First-principles data

## Ag4Ga2La [Cmmm, #65]
DFT-r2SCAN results
enthalpy of formation: -0.32 eV per atom

## As3Sc8Se4 [C2/m, #12]
DFT-r2SCAN results
enthalpy of formation: -1.61 eV per atom

## BiPdS [P213, #198]
r²SCAN+rVV10 results
enthalpy of formation: -0.41 eV per atom

## HfNb3 [Immm, #71]
DFT-r2SCAN results
enthalpy of formation: 0.04 eV per atom